Calculated properties

Pt3 S2 Se4 (C2/m, No. 12), ordered C2/m structure with 50% unlike-atom pairs / PBE+D3(BJ) / cell length a: 11.53 Å / b-axis lattice constant: 3.701 Å / lattice parameter c: 8.032 Å / density ρ: 9.366 g/cm3 / ⟨d_NN⟩: 2.457 Å / cell angle beta (conventional cell): 93.18 degrees
SnS2, sheet, +3% biaxial strain in its plane / PBE0@PBE / calculated bandgap energy: 3.22 eV
Nb1 Se2 Te2 Ti1 (P3m1, No. 156) / DFT (LDA) / V/N: 23.0 Å3/atom
N5 Ti4 Zr1 (R-3m, No. 166) / DFT (r2SCAN) / density of states within about 0.2 eV of the Fermi energy: 0.406 states/eV per atom